Computed values

* CpH adsorbed on Ir(111): detailed balance with unit sticking on r²SCAN+rVV10//rev-vdW-DF2 (remark: the same calculation in rev-vdW-DF2 missed its lab check on binding energies) log10(k_des/s⁻¹) at 200 °C -11.3, log10(k_des/s⁻¹) at 300 °C -6.1, log10(k_des/s⁻¹) at 400 °C -2.4